crystal; space group; case; theory; remark; result
gas-phase conversion of WF₄I₂ to WF₃I₃ via protonolysis by HI with release of HF; -; -; transition-state theory with Eckart tunneling on r2SCAN-D4//ωB97X-D3(BJ); the same calculation in ωB97M-V missed its lab check on rates; "log10 of the rate constant in cm³ molecule⁻¹ s⁻¹ (100 °C, high-pressure limit) -29.8; log10 of the rate constant in cm³ molecule⁻¹ s⁻¹ (200 °C, high-pressure limit) -26.3; log10 of the rate constant in cm³ molecule⁻¹ s⁻¹ (300 °C, high-pressure limit) -24.0; log10 of the rate constant in cm³ molecule⁻¹ s⁻¹ (400 °C, high-pressure limit) -22.3"
La₂O₃ (0001) (hexagonal, hydroxylated, 10.0 OH/nm²); -; reaction O-H* + TiCl4 → O-TiCl3* + HCl (first ligand exchange), 1.20 nm² slab cell; rev-vdW-DF2//r2SCAN+rVV10; "r2SCAN+rVV10 missed its lab check on barriers; other bonds change too; the path ends above the lowest product, and the step's own rise may be far lower; the products lie above the transition state; the saddle covers only part of the step"; overall barrier (largest rise from any state to a later one, desorption included) 1.74 eV
single Co-for-Cu substitution in the uppermost atomic plane of Cu(100); -; -; r2SCAN+rVV10 on rescaled rev-vdW-DF2 geometries; the same calculation in rev-vdW-DF2 missed its lab check on pure metals; substitution energy (Co taken from ferromagnetic solid Co, Cu returned to solid Cu) 0.65 eV
the reaction H2O2* → 2 OH* on Rh(111) precovered with 3.0 CH2CHCH2 per nm²; -; 1.01 nm² cell; RPBE//rev-vdW-DF2; the reactant is unbound in this method, so this means little; activation barrier from the adsorbed reactant 0.09 eV
m-hafnium dioxide; -; Si–Li defect pair (Si_Hf–Liᵢ), charge 0, spin 1/2, about C1 symmetry, nucleus: O with 1 Si at 1.64 Å and 2 Hf at 2.10 to 2.18 Å, 1.64 Å from the atom with the most spin; DD-PBE0 on HSE06 geometries; this charge is never the stable one; "isotropic ¹⁷O hyperfine coupling a -40.9 MHz; axial ¹⁷O hyperfine coupling b (A∥ = a + 2b) -9.52 MHz; quadrupole coupling eQVzz/h of ¹⁷O -2.86 MHz; net spin on the atom (in its Voronoi cell) 0.054 electrons"
nickel (Ni); Fm3̄m; Ni-vacancy-assisted migration of Ni-site Ti, path: the lowest for long-range travel; PBEsol; the same calculation in RPBE missed its lab check; "lowest principal value of the saddle's elastic dipole less the ground state's orientation average (positive if it expands the crystal) -1.9 eV; middle principal value of the saddle's elastic dipole less the ground state's orientation average (positive if it expands the crystal) 0.8 eV; highest principal value of the saddle's elastic dipole less the ground state's orientation average (positive if it expands the crystal) 8.7 eV"
gas-phase conversion of AlH₂(CH₃) to AlH₃ via protonolysis by H₂ with release of CH₄; -; -; CCSD(T)//ωB97X-D3(BJ); -; reaction enthalpy at 298 K -13.9 kJ/mol
amorphous indium-zinc oxide (5:1 In:Zn); -; "In atom (bonded to 5 O; 3.19 Å from the defect) (the lower in shift of 2 such) at interstitial H (charge +1; as a hydroxyl; nearest metals In at 2.5 Å, In at 2.6 Å, In at 2.7 Å, In at 2.8 Å and In at 3.2 Å)"; r²SCAN; "not checked against measurements; a learned potential made the glass; without the cell's charged background, about 0.2 eV higher per unit of positive charge; with the core hole its sign may differ"; "initial-state In 1s binding-energy shift (relative to its element's mean in the defect-free film) -0.01 eV; initial-state In 1s binding-energy shift (relative to the same atom without the defect) -0.02 eV"
vanadium disilicide (VSi₂); P6₂22; P trapped at a vacancy of V, P coordinated by 8 Si and 4 V, one Si displaced from its own site onto the V sublattice, vacancy formation energy included, P referenced to P2 gas and removed V to elemental V; RPBE on rescaled r2SCAN geometries; not checked against measurements; "solution energy (without zero-point energy) 3.32 eV; solution energy (with zero-point energy from r2SCAN) 3.36 eV"
amorphous gallium-zinc oxide (1:5 Ga:Zn); -; "O atom (bonded to 1 Ga and 3 Zn; 3.64 Å from the defect) at interstitial H (charge +1; as a hydroxyl; nearest metals Ga at 2.5 Å, Zn at 2.6 Å, Zn at 2.9 Å, Zn at 2.9 Å and Zn at 3.0 Å)"; r²SCAN; "such values missed their lab check; a learned potential made the glass"; "quadrupole coupling C_Q of ¹⁷O 5.28 MHz; field-gradient asymmetry η 0.25"
S_O near the a-SiO₂/monolayer MoS₂ interface; -; 2.5 Å into the amorphous SiO2 from interface 2, at a site bonded to 2 Si, Fermi level at the VBM of monolayer MoS2, against orthorhombic S8 and O2 molecules; r2SCAN+rVV10; "one site in one model; not checked against measurements"; formation energy (charge 0) 3.17 eV
baddeleyite (zirconium oxide); -; Re on the Zr site (Re_Zr), charge +3, atom: O with 1 Re at 1.83 Å and 2 Zr at 2.29 to 2.34 Å, 1.8 Å from the defect; r2SCAN ΔSCF; such values missed their lab check; "core-level O 1s binding-energy shift (relative to the same site in the perfect crystal) 1.89 eV; core-level O 1s binding-energy shift (relative to the mean over O's sites in the perfect crystal) 1.67 eV; initial-state part of the O 1s shift (relative to the same site in the perfect crystal) 2.56 eV; final-state (screening) part of the O 1s shift (relative to the same site in the perfect crystal) -0.67 eV"